{"compound": "interstitial Cl in non-crystalline In2O3", "system": "at a site where it rests at charge -1 as a chloride ion, with Cl bonded to In at 2.67 Å, In at 2.73 Å, In at 2.75 Å, In at 2.77 Å, In at 2.90 Å, Fermi level at the conduction band minimum, against ½Cl2", "method": "DFT (r2SCAN)", "remark": "a learned potential made the glass; not checked against measurements; one site in one model", "formation energy (charge -1) [eV]": -0.17}
{"compound": "Pd2Si", "space_group": "P-62m", "system": "interstitial Si", "method": "RPBE + transition-state theory with r²SCAN vibrations", "remark": "the same calculation in r2SCAN missed its lab check on diffusion in compounds; the barrier is too low for transition-state theory; the vibrations may not be converged with the k-points; the crystal distorts easily, so it may depend on the cell; may be far off, as the crystal is nearly unstable", "log10 of the defect's own diffusion coefficient in cm²/s at 300 °C (along c)": -3.6}
{"compound": "solution-phase oxidation by HO2⁻ of the Si–Si linkage in SiH2(OH)–Si(OH)3 (a cluster mimicking silicon, with water as solvent)", "system": "explicit solvation by 3 extra H2O, etchant conc. 1 M, nonconcerted oxidation, alternate mechanism to the lowest found", "method": "LC-ωPBE-D3(BJ)/SMD//B3LYP-D4", "remark": "this method missed its lab check", "Gibbs energy barrier at 25 °C (largest rise from the reactants or any minimum reached first) [kJ/mol]": 65.5}
{"compound": "otherwise H-covered Si(001)-2×1", "system": "reaction PH2* + H* → PH* + H2(g) (elimination from an adsorbed fragment; the group's H leaves with the other site's H) at the two atoms of one dimer (Ge-PH2 and Ge-H), 2.36 nm² cell", "method": "r²SCAN+rVV10", "remark": "not checked against measurements; a spin crossing wasn't calculated", "activation barrier [eV]": 2.12, "overall barrier (largest rise from any state to a later one, desorption included) [eV]": 2.12}
{"compound": "aqueous [WO3(O2)]²⁻ ion", "system": "roughly trigonal bipyramidal, singlet, ligand bound by 2 O; ligand, in any protonation state: peroxide", "method": "B3LYP-D4/C-PCM with 12 explicit outer waters", "mean bond length from W to the ligand's O [Å]": 2.005, "mean bond length from W to oxo [Å]": 1.785, "number of hydrogen bonds donated to the outer waters": 0.00, "number of hydrogen bonds accepted from the outer waters": 9}
{"compound": "Ir", "space_group": "Fm-3m", "system": "freestanding 3.11-nm-thick (111)-oriented thin film, slab of 14 atomic layers, ordered O adlayer (7.8 atoms/nm²) on the top surface", "method": "DFT (r2SCAN)", "density of states at the Fermi level (per atom of the conductor) [states/(eV atom)]": 0.949}
{"compound": "process HF + SiHBr(SiH3)2 → HBr + SiHF(SiH3)2 in the aqueous phase", "system": "undissociated species, c = 1 mol/L, pure H2O as implicit solvent only", "method": "ωB97M-V/SMD//B3LYP-D4", "remark": "checked against only a few measurements; the continuum hydrates HF too weakly", "Gibbs energy of reaction at 25 °C [kJ/mol]": -12.7, "electronic energy of reaction [kJ/mol]": -5.1}
{"compound": "clean Ru(0001)", "system": "bis(ethylcyclopentadienyl)ruthenium adsorbed on a full inhibitor layer of 1,3-dimethylimidazol-2-ylidene (bound by IMe → C5H7N2* + ½ H2; 3.8 per nm²), less one molecule per cell,, cell footprint 1.57 nm²", "method": "optB88-vdW//r²SCAN+rVV10", "remark": "not checked against measurements", "molecular adsorption energy (negative if bound) [eV]": -1.19}
{"compound": "V_O in a-In-Ga-Zn-O (In:Ga:Zn = 1:1:2)", "system": "simulation cell of 162 atoms, sample ID 2", "method": "HSE06 + transition-state theory with r²SCAN prefactors", "remark": "a learned potential made the glass; not checked against measurements", "log10 of the defect's diffusivity in cm²/s (charge +2, at 100 °C)": -19.9, "log10 of the defect's diffusivity in cm²/s (charge +2, at 200 °C)": -15.8, "log10 of the defect's diffusivity in cm²/s (charge +2, at 300 °C)": -13.3, "log10 of the defect's diffusivity in cm²/s (charge +2, at 400 °C)": -11.5}
{"compound": "substitutional Ru at a top-layer Al site of the Al/Co-terminated CoAl(110) surface", "method": "rev-vdW-DF2", "remark": "this method missed its lab check on pure metals; magnetic, but relaxed without spin; reference state: magnetic, but relaxed without spin", "segregation energy (from the like site 4.1 Å deep, negative if this site is favored) [eV]": -0.47}
{"compound": "a free-standing (111) film of 10 cation layers cut from polar orthorhombic (Pca21) ZrO2", "system": "polar axis c, bare", "method": "r²SCAN+rVV10", "remark": "not checked against measurements", "mean bond length in cation layer 1 (counted from the polarization's positive face) [Å]": 2.112, "mean bond length in cation layer 2 (counted from the polarization's positive face) [Å]": 2.139, "mean bond length in cation layer 3 (counted from the polarization's positive face) [Å]": 2.141, "mean bond length in cation layer 4 (counted from the polarization's positive face) [Å]": 2.139, "mean bond length in cation layer 5 (counted from the polarization's positive face) [Å]": 2.138, "mean bond length in cation layer 6 (counted from the polarization's positive face) [Å]": 2.138}
{"compound": "the gas-phase ion-pair formation e⁻ + MoOFCl → MoOF⁺ + Cl⁻ + e⁻", "method": "ωB97M-V//ωB97X-D3(BJ)", "remark": "not checked against measurements", "thermochemical threshold energy at 0 K [eV]": 9.18}
{"compound": "Mo3Al", "space_group": "Pm-3n", "system": "random distribution of molybdenum vacancies, Mo-site fraction 4%, overall site fraction 3.1/100, no phonons, direction-averaged", "method": "r²SCAN + Kubo-Greenwood on PBEsol geometries", "remark": "not checked against measurements", "residual resistivity [μΩ cm]": 136, "residual resistivity per defect concentration [μΩ cm per % of sites]": 44}
{"compound": "transition state of the gas-phase oxidative addition WCp2 + SiH4 → WH(SiH3)Cp2", "system": "singlet-state reaction", "method": "ωB97X-D3(BJ)", "remark": "spin-contaminated", "magnitude of the imaginary frequency [cm-1]": 282, "total Hirshfeld charge on the first reactant's atoms [e]": 0.02, "magnitude of the net spin population on the first reactant's atoms": 0.07}
{"compound": "the aqueous cleavage of the Si-O bond of Si(OSi(OH)3)F2-OSi(OH)3 (a cluster model of SiO2) by HF with H3O⁺", "system": "3 further explicit waters, etchant at 1 mol/L, its parts already together, associative path", "method": "PBE0-D3(BJ)/SMD//B3LYP-D4", "remark": "this method missed its lab check; in ωB97M-V/SMD it lies below a neighboring minimum, so is no barrier from that side", "Gibbs energy of the second transition state relative to the separated reactants (H transfer, 25 °C) [kJ/mol]": 36.6, "Gibbs energy of the third transition state relative to the separated reactants (Si-O breaks, 25 °C) [kJ/mol]": 38.5}
{"compound": "gas-phase ion-pair formation e⁻ + WMe → W⁺ + CH3⁻ + e⁻", "method": "r²SCAN-D4//ωB97X-D3(BJ)", "remark": "not checked against measurements", "thermochemical threshold energy at 0 K [eV]": 10.59}